Simulation summary

| formula | symmetry | system | functional | cleavage energy [J/m2] |
|---|---|---|---|---|
| HfZrS2Se2 | C2/m | sheet, 1 layer | MACE-MPA-0+D3(BJ) (machine-learned potential) | 0.46 |